According to r²SCAN+rVV10, the reaction Ga-O + NH3 → Ga-NH2 + H-O of one molecule with one Ga-O bond in InGaZnO4 in the amorphous state (at one 2 Å bond picked for a low transition state, with the attacked Ga bonded to 5 O, and the leaving O to 2 Ga and 2 In at angles of 93°, 100° and 121° to the bond, before the molecule comes) (remark: a learned potential made the glass) has a Bader atomic charge Q of the attacked gallium centre of 1.94 e and a net atomic charge of the leaving O from Bader analysis of -1.31 e.
At the r²SCAN+rVV10 level, the reaction Ga-O + HBr → Ga-Br + H-O of one molecule with one Ga-O bond in Ga2O3 in the amorphous state (in the reaction product formed at one typical 2.01 Å bond, where the attacked Ga had 6 O ligands and the departing O bound 3 Ga at 112° and 136° to that bond) (remark: a learned potential made the glass; other bonds change too; the molecule falls apart with no barrier) shows a Bader atomic charge Q of the attacked gallium centre of 1.89 e, a net atomic charge of the leaving O from Bader analysis of -1.29 e, a Bader charge of the bromine from the molecule of -0.51 e and a transferred-H Bader charge of 0.63 e.